Calculated properties

At the PBE level, the barium hafnium lead oxide Ba2HfPbO6 (P4/mmm) shows an effective mass of electrons of 0.19 m₀.

At the mBJ level, KRbInAgCl6 (F-43m) shows an effective mass of electrons of 0.41 m₀.

At the LDA level, LaCuOSe (P4/nmm) shows an effective mass of electrons of 0.54 m₀.

According to non-SCC DFTB+LJ (tight binding), hexagonal BN (+1.5% uniaxial strain along [0001], other dimensions held) has an effective mass of electrons of 0.59 m₀.